PBEsol predicts that an NbOI2-type monolayer of NbOI2 (at +4% strain along the halogen-bridged axis with the other axis held, in a form with no polar shift, on the polar form's lattice) (remark: not checked against measurements; it has no polar well) has a relative energy (polar phase set to zero) of 0.03 meV per 8-atom cell.

HSE06 (partly with r2SCAN force constants) + T-matrix predicts that Ir_{Si} in diamond cubic Si (neutral charge state with 1 unpaired electron) (remark: not checked against measurements; leaves out scattering by the defect's spin or reorientation; rough, as its electronic state depends on the k-points) has a f_res,min from the phonon scattering phase shifts, sharp or broad resonance of 1.7 THz.

ωB97X-D3(BJ) predicts that the reactant adduct in the vapor-phase ligand-exchange step MoO₂I₂ + Al(C₂H₅)₃ → MoO₂(C₂H₅)I + Al(C₂H₅)₂I (spin multiplicity 1) has a ΔS(298 K, 1 bar) relative to separated reactants of -181.3 J/(mol K), an internuclear distance R(O–Al) of the additional bond between the two reactant fragments of 2.04 Å, a Mayer bond order of the additional O–Al bond between the two reactants of 0.33 and a sum of Hirshfeld charges on the atoms of the first reactant of 0.25 e.

HSE06 gives Si on Hf's site near the interface of HfO2 on Si(001) (2.9 Å into the amorphous HfO2 from interface 2, the lower (001) face of Si against HfO2, at a site bonded to 6 O, Fermi level at the VBM of Si, against Si and hcp Hf) (remark: one site in one model; includes a wider rearrangement of the stack; not converged with the cell's size; a hybrid's energy for a metal is a doubtful reference; not checked against measurements) an E^f (q = 0) of 1.84 eV.

HSE06 gives an O vacancy near an interface of the HfO₂/SiO₂/Si(001) stack (0.4 Å into amorphous SiO₂ from interface 3 (second SiO₂/HfO₂ interface), site bonded to 2 Hf and 1 Si) (remark: one site in one model) a M_tot (spin) for charge state 0 of 0.00 μ_B and a minimum Si-Hf distance across the vacancy (q = 0) of 2.97 Å.

r2SCAN gives Al on Zn's site next to a vacancy of In in InGaZnO4 (P2/m) (with its cations ordered, on the In site with 6 O neighbours at a mean 2.19 Å, net spin 1 μB at charge -1 and 0 μB at charge -2) (remark: from an extrapolated curve; such barriers missed their lab check, and real ones can be far lower) a non-radiative electron-capture barrier by Marcus theory, starting from charge state -1 of 0.34 eV, a classical barrier for hole capture at charge state -2 (configuration-coordinate diagram) of 0.00 eV and a Marcus barrier height for hole trapping at the defect with charge -2 of 0.00 eV.

ωB97X-D3(BJ) gives gaseous SiF3(hmds)⁺ (doublet, cation of: (bis(trimethylsilyl)amino)trifluorosilane) a zero-point energy EZP of 6.553 eV.

PBEsol at r2SCAN's lattice gives P_{In}–C_{P} in ZB InP (charge +1, C3v symmetry, local vibrational mode: the 2nd highest of 8 found about its light atoms, 2-fold degenerate) (remark: further local modes may be missing) a harmonic frequency calculated in the 64-atom host supercell with one k-point of 444 cm-1.

HSE06 gives As on Ga's site next to a vacancy of Ga in zinc-blende GaAs (F-43m) (charge 0, spin 1/2, about C1 symmetry, nucleus: As with 4 Ga at 2.45 to 2.48 Å, 4.05 Å from the atom with the most spin) (remark: probably depends on the cell's size) an eQV_zz/h at the ⁷⁵As nucleus of 14.4 MHz, a quadrupolar asymmetry parameter ηQ of 0.46, a Voronoi spin population of the atom of 0.048 electrons, a s-orbital spin population in the atom's PAW sphere of 0.001 electrons and a PAW-sphere p spin population of the atom of 0.028 electrons.

rev-vdW-DF2 gives the reaction Co(CH3CH(CH2)CH3)(tmeda)Cl* → Co(CH3C(CH2)CH3)(tmeda)Cl* + H* on Al/Co-terminated CoAl(110) (tmeda: tetramethylethylenediamine) (remark: this method missed its lab check; a bond is so stretched that an adsorbate may be little more than its pieces; the barrier may be far too high, as the path may not begin at the reactant's lowest pose) a transition-state energy relative to the adsorbed reactant of 0.72 eV.

r2SCAN on HSE06 geometries gives Cᵢ–Ti_{Si} in 4H-SiC (4H polytype, charge +1, spin 1/2, on the quasi-cubic site of Si, about Cs symmetry, nucleus: C with 1 C at 1.29 Å, 2 Si at 1.89 Å and 1 Ti at 2.31 Å, with the most spin) (remark: this charge is never the stable one) a Voronoi spin population of the atom of 0.298 electrons.

RPBE on rescaled r2SCAN geometries gives one carbon atom introduced into the amorphous Ti₃₅Al₁₅N₅₀ structure (not ZPE-corrected, mean across cells) (remark: not checked against measurements; the glass itself settled at a saddle, which makes this unsure; an unconverged hop may be higher; for H in metallic glasses such barriers are mostly above the measured ones; a learned potential made the glass) a solution energy plus diffusion barrier per atom, from diamond of 2.71 eV.

HSE06 at r2SCAN's lattice predicts that Hᵢ–Ga_{Al} in theta-Al₂O₃ (charge -1, C1 symmetry, local vibrational mode: the 3rd highest of 3, a bend or wag of H across its bonds to Al and Al) has an ω_harm of 1221 cm-1.

TASK gives V_O defect in the interface region of HfO₂ on Ge(001) (0.2 Å into the amorphous HfO2 from interface 2, the lower (001) face of Ge against HfO2, at a site bonded to 2 Ge + 1 Hf) (remark: one site in one model; a metastable level in HSE06; the same calculation in HSE06 missed its lab check) an E(-1/-2) − EV, with EV of Ge of 0.67 eV.

r2SCAN predicts that O at a regular Si–Si bond near the interface of SiO₂ on Si₀.₅Ge₀.₅(001) held at the Si lattice constant by strain (1.6 Å from interface 1 on the Si₀.₅Ge₀.₅ side) (remark: one site in one model; not checked against measurements) has a binding energy of O relative to a free O atom (positive if bound), charge state 0 before and after binding of 7.35 eV, a binding energy relative to an isolated O atom (positive if bound) with the Fermi level at the valence band maximum of Si₀.₅Ge₀.₅ of 7.35 eV, an O binding energy Eb (free-atom reference, positive if bound, EF at Si₀.₅Ge₀.₅ midgap) of 7.35 eV and an O binding energy Eb (free-atom reference, positive if bound, EF at the Si₀.₅Ge₀.₅ CBM) of 7.35 eV.

HSE06 on r2SCAN geometries predicts that an In atom (bonded to 5 O; 3.37 Å from the defect) at an O vacancy holding one H (charge +1; as H on metal; the missing O was bonded to 4 In; nearest metals In at 1.9 Å, In at 2.2 Å, In at 2.2 Å, In at 2.7 Å and In at 3.4 Å) in am-In₂O₃ (remark: such values missed their lab check, which had only other elements; a learned potential made the glass) has a QCC C_Q for In-115 of 345 MHz.

r2SCAN on r2SCAN+rVV10 geometries gives an O atom (in C4H10AlO; bonded to C and Al, and to Ga of the surface) of reacted AlMe2(OiPr) (split into C4H10AlO (on Ga and N) and CH3 (on Ga)) on clean GaN(10-10) surface (surface concentration Γ = 1.01 nm⁻²) (remark: other products may be lower) a Bader charge on O in the ground state of -1.34 e, a final-state Bader charge of O, including the core-hole charge of -0.80 e and an adsorbate Bader electron gain in the core-hole state (overstates charge transfer) of 0.21.

r2SCAN gives Sc_{Zr}–N_{O} in m-ZrO₂ (charge +4, at a 3-fold site of O, C1 symmetry, local vibrational mode: the highest of 2) (remark: its lab check passed, but had no case like this; the structure may be metastable in r2SCAN) an ω_harm of 986 cm-1, a harmonic frequency calculated in the 72-atom host supercell with one k-point of 987 cm-1 and a localised-mode wavenumber in the harmonic approximation for ¹⁵N rather than ¹⁴N on the defect's N site of 964 cm-1.

r2SCAN gives a Zn atom (bonded to 4 O; 3.11 Å from the defect) at interstitial H (charge +1; as a hydroxyl; nearest metals In at 2.5 Å, In at 2.7 Å, In at 2.8 Å, Zn at 2.9 Å and Zn at 3.1 Å) in amorphous In-Ga-Zn oxide (In:Ga:Zn = 2:1:3) (remark: such values missed their lab check; a learned potential made the glass) a ⁶⁷Zn quadrupolar coupling constant C_Q of 17.2 MHz and a ηQ of 0.87.

r2SCAN predicts that an In atom (bonded to 5 O; 2.60 Å from the defect) at interstitial H (charge +1; as a hydroxyl; nearest metals Ga at 2.5 Å, In at 2.6 Å, Ga at 2.6 Å, Ga at 2.7 Å and In at 2.8 Å) in amorphous In-Ga oxide (In:Ga = 1:1) (remark: such values missed their lab check, which had only other elements; a learned potential made the glass; includes a lasting rearrangement of the glass) has a QCC C_Q for In-115 of -148 MHz and a ηQ of 0.85.

r2SCAN predicts that a Ga atom (neighbours O at 1.81, 1.85 and 1.92 Å; nearest metal Zn at 3.00 Å; 2.37 Å from the defect) with the most spin in its sphere at an O vacancy holding one H (charge 0; as H on metal; the missing O was bonded to 1 In and 2 Ga; nearest metals Ga at 1.7 Å, In at 2.2 Å, Ga at 2.4 Å, Ga at 3.4 Å and Ga at 3.8 Å) in a-In–Ga–Zn–O with cation ratio In:Ga:Zn = 2:3:1 (remark: not checked against measurements; a learned potential made the glass; this method's Ga and In couplings were 30 to 70% too small in two measured radicals; the isotropic part lacks core polarization; this form is never the stable one in HSE06) has an A_iso(⁶⁹Ga) of 1701 MHz, a smallest-magnitude principal component of the ⁶⁹Ga HFC tensor of 1635 MHz, an intermediate-magnitude principal component of the gallium-69 hyperfine interaction of 1637 MHz and a largest-magnitude principal component of the gallium-69 hyperfine interaction of 1831 MHz.

HSE06 on r2SCAN+rVV10 geometries gives WSe2 (P63/mmc) (2H polytype, in tension along [10-10], other stresses relaxed) (remark: the same calculation in r2SCAN+rVV10 missed its lab check) an ideal tensile strength, estimated at r2SCAN+rVV10's peak strain of 24.5 GPa.

RPBE//r2SCAN+rVV10 gives the reaction O-SiH(NMe2)2* + MeOH → O-SiH(NMe2)(OMe)* + HNMe2 (co-reactant's ligand exchange; following O-H* + SiH(NMe2)3 → O-SiH(NMe2)2* + HNMe2; the grafted Si is bonded to one O of the surface) on hydroxylated α-cristobalite SiO₂(101) (single silanols, 4.9 OH/nm²) (in-plane supercell area of 1.63 nm²) (remark: not checked against measurements) a reactant adsorption energy (negative if bound) of -0.26 eV, an E(separated products) − E(separated reactants) of -0.57 eV, an overall reaction energy at the most favourable site found (isolated reactants → isolated products) of -0.66 eV, a reaction energy ΔE from non-interacting reactants to adsorbed products, desorption not included of -0.48 eV and an energy change on desorption of the product molecule (adsorbed → gas) of -0.10 eV.

ωB97X-D3(BJ) gives the gas-phase oxidative-addition pathway from Ru(CO)₃ + HF to RuHF(CO)₃ a S(TS) − S(separated reactants) at 298 K and 1 bar on the singlet spin surface of -142.9 J/(mol K) and a vibrational zero-point component of Δ‡H on the singlet PES referenced to the separated reactants of -1.8 kJ mol⁻¹.

r2SCAN+rVV10 predicts that a free-standing La₂O₃ (01-11) thin film of 6 cation layers (hexagonal, P-3m1) (2×1 slab with H₂O adsorbed on both sides, 8 per 55 Å² on each, indexed to a 3.9 × 3.9 × 6.1 Å cell) (remark: not checked against measurements) has a d_1,2 (cation layers numbered from the surface, mean of both surfaces) of 3.093 Å, a d_2,3 (cation layers numbered from the surface, mean of both surfaces) of 3.031 Å and a d_3,4 (cation layers numbered from the surface, mean of both surfaces) of 2.984 Å.

r2SCAN+rVV10 gives Li-P co-doped h-BN-like AlN (12.5% Li, 12.5% P of cation sites), constrained to be planar (zero stress, one Al₃₆Li₆P₆N₄₈ special quasirandom structure (SQS)) a volume per cation of 19.19 Å^3 and a ratio of lattice constants c/a of 1.250.

PBEsol on rescaled r2SCAN geometries predicts that one Cl atom captured by the Al monovacancy in TiAl (P4/mmm) (Cl adjacent to 4 Ti and 4 Al) (remark: not checked against measurements; run without spin, though r2SCAN would give the crystal moments) has an interstitial Cl–vacancy binding energy without zero-point correction (positive = attractive) of 3.26 eV and a trapping energy of interstitial chlorine at the vacancy (positive if trapping is favourable, including r2SCAN zero-point energy) of 3.29 eV.

optB86b-vdW on r2SCAN geometries predicts that In diffusion via vacancies in ZrB₂ (P6/mmm) (Zr-site species + V_Zr pair, chemical-potential range cut off by elemental precipitation or spontaneous vacancies, stability against other compounds not imposed) (remark: the same calculation in r2SCAN missed its lab check; may not be converged with the cell's size; diffusion in real samples may be far faster) has a diffusion activation energy at the equilibrium vacancy concentration under Zr-rich conditions of 10.42 eV and a diffusion activation energy at the equilibrium vacancy concentration under B-rich conditions of 7.26 eV.

HSE06-D3(BJ)//r2SCAN+rVV10 predicts that the reaction Sb(CH3)3(g) → Sb(CH3)2* + CH3* (dissociative adsorption) at the two atoms of one dimer (bare As and bare As) on clean InAs(001)-β2(2×4) (the dimer is a top one, 2.96 nm² cell) (remark: r2SCAN+rVV10 missed its lab check on barriers; a higher saddle may lie on the way; the saddle covers only part of the step) has an apparent barrier referenced to separated reactants of 1.42 eV.

r2SCAN gives Va_{O}–Nb_{Hf} in monoclinic HfO₂ (lowest-energy configuration for each charge state) (remark: the supercell may bias an open shell's anisotropy; not checked against measurements) a lowest principal value of the force dipole tensor at defect charge q = 0 (positive when it dilates the crystal) of -5.2 eV, a middle principal value of the elastic dipole tensor Pij at q = 0 (positive = expands the crystal) of -3.1 eV and a largest principal value of the elastic dipole tensor in charge state 0 (positive for lattice expansion) of -2.1 eV.

r2SCAN on HSE06 geometries gives Mn on Hf's site in HfZrO4 (Pc) (polar orthorhombic phase, Hf and Zr in alternate (001) planes, charge 0, spin 3/2, about C1 symmetry, nucleus: Mn with 6 O at 1.85 to 2.06 Å, part of the defect and with the most spin) (remark: not checked against measurements) a CQ(⁵⁵Mn) of 10.5 MHz.

HSE06 predicts that an N dangling bond (backed by two Si and one Ga) with Se in place of the N near the interface of Si3N4 on the polar faces of Al0.25Ga0.75N (1.3 Å into the amorphous Si3N4 from interface 1, the metal face, (0001), of Al0.25Ga0.75N against Si3N4) (remark: one site in one model; a metastable level; this method missed its lab check) has an E(+1/0) − EV, with EV of Al₀.₂₅Ga₀.₇₅N of 1.20 eV.